Relaxed structures from a DFT study of Se on N's site at the threading screw (c-type) dislocation in GaN (P63mc)

They can include metastable forms and reference structures, such as a clean host or a free molecule. Learned potentials proposed many of the starting structures, and made any amorphous part.

The defect in the dipole's cell (Ga336N335Se, net moment 1 μB), relaxed in r2SCAN:
672
Lattice="17.5781 -19.2567 2.5678 20.6375 19.2567 -2.5087 0 0 10.3674" pbc="T T T"
N 15.394 13.262 -1.458
N 20.155 10.529 -1.264
N 23.32 10.561 -1.303
N 24.895 13.344 -1.291
N 18.571 13.274 -1.234
N 21.731 13.314 -1.178
Ga 13.755 8.671 -0.953
N 20.127 16.069 -0.977
N 23.293 16.096 -1.001
Ga 26.503 8.775 -0.855
Ga 15.353 11.419 -0.851
Ga 15.351 5.931 -0.682
Ga 24.922 5.991 -0.652
Ga 16.949 8.678 -0.713
Ga 23.331 8.727 -0.661
Ga 18.548 11.427 -0.652
Ga 24.918 11.496 -0.724
Ga 20.144 8.698 -0.612
Ga 21.735 11.462 -0.609
Ga 16.955 14.159 -0.638
Ga 18.55 5.947 -0.524
Ga 21.741 5.967 -0.513
Ga 20.133 14.197 -0.489
Ga 23.319 14.226 -0.517
N 4.24 3.233 -0.251
Ga 16.963 3.203 -0.341
Ga 20.156 3.215 -0.287
Ga 23.338 3.235 -0.342
Ga 18.524 16.936 -0.284
Ga 21.703 16.961 -0.241
Ga 12.199 0.462 0.012
Ga 15.392 0.466 -0.017
Ga 18.578 0.466 -0.006
Ga 21.749 0.476 0
N 7.488 3.218 0.052
N 9.26 0.389 0.229
Ga 2.626 2.284 0.234
N 32.902 3.351 0.2
Ga 23.389 -2.275 0.349
Ga 5.82 2.281 0.35
Ga 13.832 -2.274 0.483
Ga 26.564 -2.267 0.542
Ga 34.483 2.27 0.453
N 9.049 5.926 0.484
N 31.249 6.02 0.577
Ga 24.98 -5.041 0.739
N 10.618 8.667 0.661
N 8.946 -3.127 0.782
N 10.737 3.197 0.793
N 29.564 3.343 0.829
N 29.659 8.767 0.787
N 7.43 -5.899 0.932
Ga 12.25 -5.001 0.921
Ga 10.636 -2.23 0.941
Ga 9.046 2.377 0.862
Ga 7.388 5.017 0.863
N 12.223 5.919 0.947
N 31.403 -3.212 1.028
Ga 31.297 2.604 0.963
Ga 32.929 5.142 0.974
N 28.044 6.029 1.005
N 13.796 8.66 1.001
Ga 28.149 -5.057 1.109
Ga 8.982 7.754 1.126
N 26.475 8.764 1.099
N 15.398 11.391 1.101
Ga 10.655 -7.736 1.171
N 16.973 8.655 1.241
N 24.895 11.511 1.23
N 5.811 -3.152 1.315
N 15.379 5.896 1.275
N 24.911 5.957 1.303
N 20.151 8.68 1.341
N 23.319 8.718 1.293
N 18.573 11.413 1.299
N 21.732 11.47 1.344
N 17.014 14.124 1.311
Ga 29.743 -7.825 1.391
Ga 9.064 -4.962 1.375
N 34.564 -3.227 1.426
Ga 29.73 -2.285 1.389
N 13.805 3.121 1.421
N 26.52 3.171 1.374
Ga 10.582 5.007 1.373
N 18.562 5.913 1.43
N 21.742 5.934 1.441
N 23.309 14.256 1.437
Ga 7.474 -7.74 1.521
Ga 29.692 5.151 1.453
Ga 12.165 7.76 1.505
N 20.147 14.219 1.465
Ga 31.334 -5.078 1.598
N 28.293 0.365 1.614
N 16.982 3.151 1.616
N 23.351 3.175 1.615
Ga 28.104 7.862 1.603
Ga 13.76 10.498 1.598
N 7.16 -0.364 1.662
N 20.167 3.167 1.669
Ga 26.519 10.594 1.738
N 18.555 16.972 1.673
N 21.714 17.001 1.713
Ga 5.873 -5.016 1.789
N 1.024 -0.412 1.845
N 4.16 -0.387 1.802
N 32.931 -0.447 1.804
Ga 13.756 5.011 1.846
Ga 15.353 7.757 1.809
Ga 15.377 13.208 1.769
Ga 7.395 -2.244 1.889
N 36.088 -0.427 1.887
N 29.576 -0.34 1.914
N 15.421 0.389 1.939
N 18.598 0.412 1.949
N 24.981 0.407 1.931
Ga 28.168 2.306 1.896
Ga 26.534 5.059 1.859
Ga 24.934 7.814 1.869
Ga 16.96 10.493 1.854
Ga 23.339 10.557 1.927
Ga 24.927 13.33 1.938
Ga 32.938 -2.384 2.042
N 12.254 0.283 1.968
N 21.784 0.418 1.957
Ga 12.232 2.212 2.041
Ga 18.555 7.769 1.977
Ga 21.75 7.789 1.998
Ga 20.157 10.516 1.969
Ga 18.574 13.226 2
Ga 16.958 5.026 2.079
Ga 23.349 5.051 2.092
Ga 21.741 13.292 2.053
Ga 4.245 -2.275 2.184
N 20.216 -2.329 2.246
N 2.609 2.35 2.191
Ga 20.157 5.038 2.153
Ga 23.32 16.059 2.228
N 15.399 -16.019 2.342
N 18.605 -16.022 2.261
N 17.025 -2.335 2.272
N 23.413 -2.334 2.309
Ga 8.804 0.344 2.307
Ga 15.388 2.281 2.304
Ga 24.961 2.307 2.284
N 5.797 2.378 2.3
Ga 20.136 16.028 2.251
N 13.844 -2.357 2.434
Ga 18.575 2.292 2.385
Ga 21.767 2.301 2.387
N 34.437 2.345 2.412
N 17.006 -13.281 2.531
N 20.208 -13.289 2.516
N 18.622 -5.066 2.479
N 21.813 -5.072 2.511
N 26.634 -2.389 2.518
N 18.613 -10.545 2.616
N 17.024 -7.796 2.64
N 20.216 -7.81 2.609
N 15.429 -5.069 2.59
Ga 31.376 0.428 2.62
Ga 34.513 0.436 2.648
Ga 2.596 0.46 2.587
Ga 5.711 0.474 2.583
N 23.419 -13.307 2.683
N 13.835 -13.219 2.723
N 21.813 -10.558 2.676
N 15.426 -10.516 2.716
N 23.41 -7.822 2.731
N 25.002 -5.082 2.694
Ga 13.851 -0.456 2.748
Ga 17.014 -0.453 2.691
Ga 26.564 -0.475 2.689
Ga 20.192 -0.449 2.689
Ga 23.377 -0.444 2.709
Ga 37.658 0.446 2.661
Ga 17.016 -16.976 2.814
N 13.824 -7.792 2.819
N 8.962 2.269 2.821
N 7.417 5.049 2.816
N 25.009 -10.584 2.893
N 12.239 -5.075 2.873
N 10.682 -2.415 2.901
N 31.258 2.337 2.873
N 32.852 5.099 2.919
N 12.215 -10.498 2.962
N 26.588 -7.858 2.991
Ga 18.624 -3.198 2.97
Ga 21.805 -3.199 2.992
Ga 4.193 3.206 2.977
Ga 18.607 -14.223 3.075
Ga 21.787 -14.23 3.147
N 10.615 -7.745 3.128
N 28.17 -5.175 3.058
Ga 15.451 -3.2 3.068
Ga 24.987 -3.197 3.14
Ga 10.718 -0.529 3.103
N 9.027 7.744 3.083
Ga 15.429 -14.215 3.174
Ga 20.201 -11.471 3.243
Ga 20.212 -5.955 3.171
Ga 17.037 -5.947 3.208
Ga 17.023 -11.462 3.261
Ga 18.619 -8.709 3.261
Ga 21.795 -8.72 3.31
N 29.785 -7.853 3.346
Ga 23.384 -5.964 3.281
N 9.012 -4.974 3.336
N 29.847 -2.672 3.3
Ga 7.371 3.171 3.265
N 10.627 4.956 3.334
Ga 23.377 -11.488 3.391
Ga 13.854 -11.411 3.441
Ga 15.445 -8.69 3.365
Ga 13.862 -5.952 3.399
Ga 12.307 -3.226 3.371
Ga 32.882 3.22 3.392
N 29.656 5.052 3.399
Ga 24.962 -8.748 3.509
N 7.433 -7.732 3.478
N 31.416 -5.16 3.543
N 12.207 7.727 3.463
Ga 12.248 -8.667 3.606
Ga 26.53 -6.018 3.551
Ga 28.125 -3.354 3.594
N 28.074 7.824 3.554
N 13.796 10.492 3.554
Ga 10.66 -11.409 3.748
Ga 10.659 -5.908 3.745
N 5.843 -4.968 3.747
Ga 8.977 5.906 3.709
N 26.49 10.583 3.691
N 15.39 13.254 3.723
Ga 28.147 -8.752 3.825
N 7.426 -2.163 3.848
N 28.024 2.261 3.847
N 13.802 4.97 3.804
N 26.484 5.04 3.812
Ga 31.3 5.989 3.813
N 15.386 7.74 3.764
N 24.908 7.802 3.822
N 16.979 10.504 3.807
Ga 9.066 -8.659 3.937
Ga 29.598 -0.893 3.879
N 18.566 7.759 3.93
Ga 10.572 8.669 3.89
N 20.156 10.527 3.921
N 23.322 10.558 3.881
N 24.896 13.338 3.893
Ga 29.745 -6.022 3.956
Ga 9.079 -3.149 3.987
N 33.071 -2.498 3.95
N 12.244 2.171 3.985
Ga 10.562 3.125 3.986
N 16.978 4.998 4.033
N 23.325 5.031 4.045
N 21.741 7.78 3.95
Ga 29.705 8.753 4.016
N 18.567 13.272 3.953
N 21.728 13.315 4.007
N 4.251 -2.228 4.139
Ga 29.694 3.213 4.056
N 20.155 5.015 4.106
Ga 7.478 -5.909 4.16
N 24.904 2.276 4.237
Ga 12.156 5.91 4.175
Ga 28.109 5.998 4.225
Ga 13.754 8.668 4.231
N 20.114 16.074 4.206
N 23.287 16.096 4.184
Ga 31.377 -3.359 4.26
N 15.391 2.241 4.257
N 18.572 2.258 4.339
N 21.747 2.268 4.341
Ga 26.519 8.749 4.326
Ga 15.352 11.414 4.332
N 31.325 -0.263 4.401
Ga 5.892 -3.166 4.541
N 2.635 0.5 4.54
N 5.84 0.534 4.515
Ga 15.351 5.93 4.502
Ga 24.935 5.984 4.532
Ga 16.95 8.676 4.471
Ga 23.336 8.723 4.523
Ga 18.548 11.425 4.533
Ga 24.923 11.487 4.459
N 16.984 -0.49 4.646
N 20.166 -0.487 4.642
N 26.378 -0.518 4.64
N 34.503 0.477 4.589
N 37.667 0.489 4.617
Ga 13.748 3.188 4.644
Ga 26.533 3.248 4.607
Ga 20.147 8.696 4.572
Ga 21.736 11.461 4.575
Ga 16.946 14.152 4.555
Ga 34.591 -3.362 4.681
N 13.78 -0.505 4.704
N 23.316 -0.489 4.66
Ga 18.552 5.946 4.659
Ga 21.746 5.965 4.671
Ga 20.129 14.2 4.694
Ga 23.318 14.224 4.666
N 16.995 -16.918 4.775
Ga 28.008 0.482 4.799
Ga 16.963 3.202 4.842
Ga 23.345 3.234 4.841
N 18.605 -3.225 4.924
N 21.805 -3.232 4.948
Ga 33.078 -0.774 4.852
Ga 7.499 -0.4 4.901
N 4.235 3.233 4.934
Ga 20.158 3.215 4.897
Ga 18.503 16.946 4.892
Ga 21.695 16.962 4.943
N 18.597 -14.177 5.029
N 15.398 -3.223 5.024
Ga 4.249 -0.448 5.037
N 15.401 -14.179 5.131
N 21.793 -14.174 5.1
N 20.213 -5.969 5.125
N 25.004 -3.246 5.1
Ga 1.049 -0.465 5.076
Ga 36.085 -0.483 5.128
N 10.461 -0.401 5.084
N 17.005 -11.439 5.215
N 20.204 -11.444 5.196
N 18.61 -8.703 5.214
N 17.011 -5.957 5.162
N 23.412 -5.984 5.237
Ga 12.198 0.461 5.196
Ga 15.391 0.465 5.167
Ga 18.577 0.466 5.178
Ga 21.746 0.476 5.184
Ga 24.888 0.5 5.152
N 7.487 3.219 5.236
N 23.403 -11.466 5.344
N 15.41 -8.686 5.318
N 21.81 -8.717 5.264
N 12.169 -3.192 5.333
N 32.796 3.339 5.347
N 13.81 -11.416 5.393
N 13.801 -5.944 5.355
N 9.258 0.388 5.414
Ga 2.618 2.285 5.418
Ga 18.592 -16.054 5.49
N 25.004 -8.75 5.465
N 26.595 -6.014 5.51
Ga 17.015 -2.281 5.502
Ga 20.202 -2.281 5.475
Ga 23.383 -2.276 5.535
Ga 5.817 2.282 5.535
Ga 15.41 -16.062 5.579
N 12.204 -8.673 5.562
N 28.19 -3.275 5.555
Ga 34.398 2.284 5.632
Ga 20.19 -13.301 5.746
N 10.613 -11.429 5.705
N 10.593 -5.912 5.704
Ga 18.619 -5.031 5.71
Ga 21.8 -5.038 5.741
Ga 13.83 -2.275 5.667
Ga 26.552 -2.267 5.727
N 9.049 5.93 5.668
Ga 17.012 -13.299 5.761
Ga 18.61 -10.543 5.847
N 28.194 -8.763 5.783
Ga 20.208 -7.791 5.84
Ga 15.434 -5.025 5.822
N 31.233 6.033 5.767
N 10.62 8.675 5.846
Ga 23.371 -13.316 5.911
Ga 21.791 -10.554 5.906
Ga 15.435 -10.524 5.947
N 9.023 -8.671 5.892
Ga 17.028 -7.778 5.872
N 29.785 -6.007 5.916
Ga 24.974 -5.045 5.923
Ga 13.848 -13.271 5.954
Ga 23.388 -7.805 5.961
N 8.945 -3.13 5.966
Ga 9.045 2.378 6.047
N 10.737 3.199 5.977
N 29.539 3.36 5.99
Ga 7.388 5.019 6.046
N 29.654 8.772 5.971
Ga 24.973 -10.58 6.124
Ga 13.841 -7.768 6.05
N 7.43 -5.906 6.115
Ga 12.248 -5.004 6.106
Ga 10.635 -2.233 6.125
Ga 32.902 5.124 6.14
N 12.223 5.922 6.131
Ga 12.247 -10.511 6.19
Ga 26.558 -7.83 6.224
N 31.362 -3.24 6.195
Ga 31.142 0.322 6.249
N 28.023 6.043 6.172
N 13.797 8.668 6.186
Ga 28.128 -5.084 6.297
Ga 8.985 7.758 6.31
N 26.468 8.769 6.278
N 15.397 11.408 6.285
Ga 10.654 -7.743 6.355
Ga 31.254 2.568 6.383
N 16.971 8.662 6.425
N 24.892 11.512 6.412
N 5.809 -3.154 6.499
N 15.378 5.899 6.458
N 24.907 5.959 6.487
N 20.147 8.687 6.525
N 23.317 8.72 6.476
N 18.564 11.432 6.485
N 21.729 11.472 6.527
N 16.993 14.175 6.505
Ga 29.74 -7.834 6.574
Ga 9.063 -4.966 6.559
N 34.536 -3.241 6.636
Ga 29.664 -2.394 6.558
N 13.805 3.123 6.604
N 26.515 3.177 6.564
Ga 10.582 5.009 6.556
Ga 29.669 5.158 6.619
N 18.561 5.916 6.614
N 21.74 5.937 6.625
N 20.145 14.222 6.646
N 23.307 14.256 6.62
Ga 7.477 -7.748 6.705
N 28.188 0.362 6.743
Ga 12.166 7.764 6.689
Ga 31.33 -5.092 6.773
N 32.88 -0.515 6.807
N 7.156 -0.365 6.845
N 16.981 3.153 6.799
N 23.346 3.178 6.797
Ga 28.096 7.867 6.78
Ga 13.762 10.507 6.782
N 18.567 16.979 6.846
N 29.44 -0.426 6.948
N 20.166 3.169 6.852
Ga 26.515 10.597 6.92
N 21.717 17 6.897
Ga 5.873 -5.019 6.973
N 1.002 -0.409 7.03
N 4.152 -0.388 6.986
Ga 13.756 5.012 7.03
Ga 26.533 5.065 7.044
Ga 15.353 7.76 6.993
Ga 16.958 10.501 7.038
Ga 15.374 13.225 6.959
Ga 7.393 -2.245 7.073
N 36.02 -0.408 7.084
N 15.42 0.389 7.122
N 18.598 0.412 7.133
N 21.782 0.42 7.141
N 24.976 0.411 7.115
Ga 28.174 2.31 7.073
Ga 24.932 7.817 7.052
Ga 23.337 10.559 7.111
Ga 24.926 13.331 7.121
Ga 32.896 -2.357 7.215
N 12.253 0.283 7.152
Ga 12.232 2.213 7.225
Ga 18.553 7.772 7.16
Ga 21.746 7.793 7.181
Ga 20.151 10.525 7.151
Ga 18.56 13.252 7.183
Ga 21.738 13.293 7.236
Ga 16.958 5.028 7.263
Ga 20.155 5.04 7.337
Ga 23.346 5.054 7.274
N 18.591 -16.026 7.446
Ga 4.242 -2.276 7.367
N 20.218 -2.329 7.43
N 2.602 2.35 7.374
Ga 20.136 16.026 7.433
Ga 23.322 16.058 7.411
N 15.362 -16.031 7.54
N 17.026 -2.335 7.456
N 23.419 -2.332 7.494
Ga 8.801 0.343 7.49
Ga 15.388 2.282 7.487
Ga 24.957 2.311 7.464
N 5.794 2.378 7.483
N 13.844 -2.357 7.618
Ga 18.575 2.293 7.568
Ga 21.765 2.302 7.571
N 34.377 2.356 7.604
N 16.997 -13.285 7.715
N 20.205 -13.29 7.7
N 18.624 -5.067 7.663
N 21.817 -5.071 7.696
N 26.652 -2.36 7.709
N 18.611 -10.547 7.8
N 17.023 -7.798 7.823
N 20.217 -7.81 7.794
N 15.429 -5.069 7.774
Ga 34.355 0.417 7.812
Ga 37.621 0.446 7.839
Ga 2.584 0.459 7.769
Ga 5.707 0.473 7.766
N 23.418 -13.304 7.867
N 13.818 -13.227 7.903
N 21.813 -10.557 7.86
N 15.421 -10.52 7.898
N 23.414 -7.818 7.915
N 25.012 -5.073 7.878
Ga 13.85 -0.456 7.931
Ga 17.014 -0.453 7.875
Ga 20.192 -0.449 7.873
Ga 23.376 -0.441 7.891
Ga 26.564 -0.45 7.886
Ga 16.993 -16.977 8
N 13.823 -7.792 8.002
N 8.96 2.268 8.004
N 7.417 5.049 7.999
N 25.013 -10.576 8.078
N 12.211 -10.497 8.144
N 12.239 -5.075 8.057
N 10.682 -2.415 8.084
N 32.883 5.196 8.094
N 26.599 -7.835 8.178
Ga 18.625 -3.198 8.153
Ga 21.81 -3.198 8.175
Ga 4.19 3.205 8.159
Ga 18.601 -14.224 8.258
Ga 21.786 -14.229 8.331
N 10.614 -7.743 8.311
N 28.196 -5.111 8.256
Ga 15.452 -3.2 8.251
Ga 25.004 -3.188 8.321
Ga 10.717 -0.528 8.286
N 31.145 2.945 8.252
N 9.03 7.747 8.267
Ga 15.414 -14.218 8.358
Ga 17.02 -11.464 8.445
Ga 20.2 -11.471 8.427
Ga 18.619 -8.71 8.445
Ga 20.214 -5.955 8.355
Ga 17.038 -5.948 8.391
Ga 7.37 3.171 8.448
Ga 15.444 -8.691 8.547
Ga 21.798 -8.717 8.494
N 29.79 -7.834 8.531
Ga 23.392 -5.958 8.464
N 9.011 -4.974 8.519
N 29.919 -2.544 8.513
N 10.627 4.957 8.517
Ga 23.38 -11.483 8.575
Ga 13.847 -11.415 8.621
Ga 13.862 -5.951 8.582
Ga 12.307 -3.225 8.554
Ga 32.938 3.348 8.62
N 29.583 5.2 8.575
N 12.207 7.73 8.647
Ga 24.971 -8.737 8.693
N 7.43 -7.73 8.661
Ga 26.552 -5.988 8.737
N 31.426 -5.115 8.729
N 28.05 7.876 8.735
N 13.798 10.497 8.737
Ga 12.247 -8.666 8.789
Ga 28.182 -3.281 8.81
Ga 10.656 -11.402 8.937
Ga 10.659 -5.907 8.929
N 5.842 -4.968 8.93
Ga 29.631 -0.706 8.862
Ga 8.977 5.908 8.893
N 15.385 7.741 8.948
N 26.482 10.602 8.874
Ga 28.152 -8.741 9.01
N 7.427 -2.164 9.031
N 28.015 2.28 9.032
N 13.802 4.972 8.987
N 26.472 5.055 9.002
Ga 31.29 6.02 8.981
N 24.902 7.809 9.007
N 16.978 10.506 8.99
Ga 9.064 -8.655 9.121
Ga 29.759 -6 9.142
N 18.565 7.76 9.113
N 21.738 7.782 9.133
Ga 10.574 8.673 9.074
Ga 9.08 -3.149 9.17
N 33.028 -2.309 9.184
N 12.244 2.172 9.168
Ga 10.563 3.126 9.17
N 16.977 4.998 9.216
N 23.317 5.032 9.228
Ga 29.699 8.77 9.198
Ga 7.477 -5.907 9.344
N 4.252 -2.229 9.322
Ga 29.564 3.396 9.263
N 20.152 5.015 9.289
N 15.391 2.241 9.441
N 24.892 2.277 9.417
Ga 12.156 5.912 9.359
Ga 28.066 6.069 9.419
Ga 31.399 -3.32 9.466
N 18.571 2.258 9.522
N 21.743 2.268 9.525
Se 31.363 0.796 9.56
Ga 5.894 -3.166 9.724
N 2.646 0.501 9.721
N 5.845 0.534 9.697
Ga 34.56 -3.286 9.846
N 16.985 -0.49 9.829
N 20.168 -0.486 9.826
N 23.323 -0.488 9.843
N 34.56 0.482 9.793
N 37.695 0.497 9.792
Ga 13.748 3.189 9.827
Ga 26.514 3.249 9.782
N 13.781 -0.504 9.887
N 26.406 -0.496 9.854
N 16.98 -16.916 9.956
Ga 28.054 0.471 10.033
N 18.608 -3.224 10.108
N 21.81 -3.231 10.132
Ga 7.503 -0.4 10.084
N 18.597 -14.178 10.212
N 15.4 -3.221 10.207
Ga 33.068 -0.618 10.224
Ga 4.255 -0.449 10.22
N 15.4 -14.177 10.314
N 21.793 -14.174 10.283
N 17.014 -5.953 10.345
N 20.215 -5.968 10.309
N 25.015 -3.241 10.281
Ga 1.063 -0.465 10.255
Ga 36.127 -0.49 10.29
N 10.463 -0.4 10.267
Ga 24.892 0.504 10.337
N 17.007 -11.437 10.398
N 20.206 -11.444 10.379
N 18.613 -8.702 10.398
N 21.813 -8.716 10.447
N 23.417 -5.981 10.42
N 23.405 -11.464 10.528
N 15.416 -8.674 10.5
N 13.803 -5.939 10.538
N 12.17 -3.189 10.517
N 13.823 -11.381 10.573
N 25.01 -8.743 10.648
Ga 15.393 -16.069 10.748
Ga 18.585 -16.056 10.672
N 12.206 -8.66 10.745
N 26.611 -5.994 10.692
Ga 17.017 -2.279 10.686
Ga 20.205 -2.281 10.658
N 28.244 -3.217 10.758
Ga 17.014 -13.3 10.943
Ga 20.19 -13.302 10.929
N 10.613 -11.396 10.892
N 10.594 -5.906 10.887
Ga 18.622 -5.028 10.893
Ga 21.804 -5.037 10.924
Ga 18.613 -10.542 11.03
N 28.199 -8.756 10.966
Ga 20.21 -7.79 11.024
Ga 15.436 -5.023 11.005
Ga 23.371 -13.316 11.094
Ga 13.874 -13.223 11.135
Ga 21.792 -10.553 11.09
Ga 15.447 -10.507 11.131
N 9.021 -8.656 11.076
Ga 17.033 -7.772 11.055
Ga 23.391 -7.803 11.144
N 29.8 -5.992 11.097
Ga 13.845 -7.761 11.233
Ga 24.976 -10.577 11.306
Ga 12.251 -10.496 11.373
Ga 26.564 -7.819 11.405
